DFT (PBEsol) gives TaNi$_{6}$Si$_{4}$ (space group P$\bar{6}$m2) (remark: without LO-TO splitting) a top optical phonon of 459 cm⁻¹.
hybrid DFT (HSE06) predicts that ordered RbAgSe$_{0.5}$Te$_{0.5}$ (space group P$\bar{6}$m2) (under biaxial strain of -3% in the (10$\bar{1}$0) plane, other dimensions fixed) (remark: without LO-TO splitting) has a top optical phonon of 173 cm⁻¹.
PET-MAD-S 1.6 (machine-learned potential) predicts that CaCu2Sn (space group R-3m) (remark: without LO-TO splitting) has a top optical phonon of 210 cm⁻¹.
DFT (PBEsol) gives Hf$_{5}$Pt$_{3}$ (space group P$\bar{4}$m2) (uniaxial ε_[001] = +3%, ε$_{⊥}$ = 0) (remark: without LO-TO splitting) a top optical phonon of 231 cm⁻¹.
DFT (PBEsol) gives Hf$_{2}$GaO (space group P6$_{3}$/mmc) (remark: without LO-TO splitting) a top optical phonon of 463 cm⁻¹.
DFT (r2SCAN) predicts that Hf$_{5}$Ni$_{3}$ (space group P4/mmm) (remark: without LO-TO splitting) has a top optical phonon of 166 cm⁻¹.
DFT (PBEsol) gives Cs2AgTaSe4 (space group Fddd) (+2% uniaxial strain along [010]) (remark: without LO-TO splitting) a top optical phonon of 279 cm⁻¹.
r2SCAN+rVV10 gives W2OF8 (space group C2/m) (+1.2% biaxial strain in the (001) plane) (remark: without LO-TO splitting) a top optical phonon of 859 cm⁻¹.
DFT (PBEsol) gives CaSc2AlO (space group P4/mmm) (remark: without LO-TO splitting) a top optical phonon of 466 cm⁻¹.
hybrid DFT (HSE06) predicts that SnZn$_{4}$Se$_{5}$ (space group I$\bar{4}$m2) (remark: without LO-TO splitting) has a top optical phonon of 231 cm⁻¹.
DFT (PBEsol) gives ordered In$_{0.25}$Ga$_{0.5}$Al$_{0.25}$P (space group P$\bar{4}$2m) (remark: without LO-TO splitting) a top optical phonon of 421 cm⁻¹.
PET-OMAD-S (machine-learned potential) predicts that ordered Si$_{0.4375}$Ge$_{0.5625}$ (space group P3m1) (remark: without LO-TO splitting) has a top optical phonon of 473 cm⁻¹.